Simulation summary

C-type Y2O3, calcium–zirconium defect pair (Ca_{Y}–Zr_{Y}), charge +1, spin 1/2, on the Y site with 6 O at a mean 2.28 Å and the Y site with 6 O at a mean 2.28 Å, about C1 symmetry, nucleus: O with 4 Y at 2.22 to 2.37 Å, 2.98 Å from the atom with the most spin / DFT-HSE06 / isotropic ¹⁷O hyperfine constant A_iso -7.08 MHz / ¹⁷O anisotropic hfi parameter (A∥ − a)/2 -7.49 MHz / eQV_zz/h at the ¹⁷O nucleus 1.04 MHz / nuclear quadrupole coupling asymmetry η 0.51 / ∫(ρ↑ − ρ↓) dV over the atom's Voronoi cell 0.042 electrons / s-orbital spin population in the atom's PAW sphere 0.001 electrons
anatase TiO2:Sn (I41/amd) with Sn_Ti on 3.12% of Ti sites, 9.1×10²⁰ cm⁻³, periodic array of neutral dopants, at the undoped r2SCAN lattice, no spin-orbit coupling / LAK on r²SCAN geometries (remark: the same calculation in HSE06 missed its lab check) / calculated doping-induced change in the separation of the host-like conduction and valence band edges 0.051 eV
HfSiO4 glass, reaction Hf-O + H2S → Hf-SH + H-O of one molecule with one Hf-O bond, at one 2.02 Å bond picked as typical, with the attacked Hf bonded to 6 O, and the leaving O to 3 Hf at angles of 113° and 147° to the bond / transition-state theory on r²SCAN+rVV10 (remark: not checked against measurements; a learned potential made the glass; other bonds change too; may be several orders of magnitude too high; the search is unsure in glasses with a metal; includes the molecule's move from another atom, where it may react more easily; the attacked bond doesn't fully break; no tunnelling or back reaction) / log10 rate coefficient (s⁻¹, molecule already at the bond, 25 °C) -1.4
reaction AlH2(hfac)* → AlH(hfac)* + H* on Cu(111), hfac: hexafluoroacetylacetonate / rev-vdW-DF2 (remark: this method missed its lab check; the saddle is mainly another motion than the bond's breaking) / TS energy vs. gas-phase reactant -1.38 eV
an O vacancy near the interface of HfO2/SiO2 on Si(001), 0.1 Å into the amorphous HfO2 from interface 3, the second interface of SiO2 with HfO2, at a site bonded to 2 Hf + 1 Si / DFT-HSE06 (remark: one site in one model; a metastable level; a lower structure may be missing; this method missed its lab check) / thermodynamic transition level ε(+2/+1) relative to the Si valence band maximum 1.11 eV / separation of the Si conduction-band bottom from the +2/+1 charge-state transition level, E_CBM − ε 0.01 eV / Et − Ev (+2/+1), a-HfO2 4.33 eV / separation between the amorphous HfO2 conduction-band edge and the +2/+1 trap level, EC − Et 1.23 eV / Et − Ev (+2/+1), a-SiO2 4.97 eV / separation between the amorphous SiO2 conduction-band edge and the +2/+1 trap level, EC − Et 2.50 eV
amorphous Al2O3 surface at a coverage of 7.2 OH per nm², C atom (in C16H41N4Ta; bonded to 2 H, N and C; one of 6 alike) of reacted Ta(NtBu)(NEt2)3 (turned into C16H41N4Ta (with H2 from the slab, on O)), coverage 0.45 per nm² / PBEsol ΔSCF on r²SCAN+rVV10 geometries (remark: its lab check passed, but had no case like this; one small patch, and a learned potential made the glass; the surface is metastable, as it has a lower form; other products may be lower) / C 1s core-level binding energy (CLBE, from the surface's pre-adsorption vacuum level, aligned to one measured peak) 290.76 eV
rhodium (111) surface, bare before adsorption, with 8.0 × 10¹⁴ Br atoms/cm² adsorbed, 0.75 nm² cell / r²SCAN+rVV10 (remark: r2SCAN+rVV10's magnetism here may be an artefact) / initial-state mean Bader charge of the surface rhodium atoms that go on to bond 1 added Br -0.05 e / post-modification mean Bader charge of surface Rh bound to 1 added Br 0.11 e / mean Rh–Rh back-bond length before modification, for back bonds that stay intact, surface Rh bonded to 1 of the added Br 2.668 Å / mean Rh–Rh back-bond length after modification, intact back bonds of surface Rh bonded to 1 added Br 2.668 Å
migration of the O atom deeper into RuAl at its Al-terminated (100) surface, the most weakly bound atom of an adsorbed layer of 5.6 O atoms/nm² (4 per cell), with the others left on the surface, from its most stable site on the surface to that up to 2.15 Å deep / BEEF-vdW on rescaled rev-vdW-DF2 geometries (remark: not checked against measurements; the saddle leads to a state with another adatom moved) / overall classical barrier height (ZPE excluded) 3.23 eV
polar orthorhombic (Pca21) HfO2 with La on 6.25% of the cation sites and compensating vacancies on 1.56% of the O sites, with the dopants filling adjacent cation planes in turn, normal to the polar phase's b axis, stress-free, Hf30La2O63 cell / r²SCAN+rVV10 / mass density ρ 10.200 g/cm3 / effective infrared-active mode frequency 293 cm-1
HfF4(100), ligand transfer F* + CCl4 → Cl* + CFCl3, which hands Cl to a top Hf atom (originally bonded to 6 F), 1.52 nm² cell / ωB97M-V//r²SCAN+rVV10 (remark: not checked against measurements) / E(most strongly bound state found) − E(separated reactants) -0.60 eV / reaction energy from the deepest bound state found to the separated products 0.61 eV
Si-Si bond rupture of Si(OH)2-Si under attack by HF (with H3O⁺) in aqueous solution, on an edge of a ten-atom cage of silicon with H caps, as on a (100) face (cluster model), 3 further explicit waters, etchant at 1 mol/L, its parts already together, associative path / B3LYP-D4/C-PCM (remark: this method missed its lab check; a lower path may exist) / G(top) − G(bottom) at 25 °C for the two points that set the ωB97M-V barrier 104.6 kJ/mol
bromellite (BeO), lead replacing beryllium (Pb_{Be}) / r²SCAN with HSE06 band edges (remark: a further charge may be stable) / highest thermodynamically stable charge state 2 e / lowest stable charge state -4 e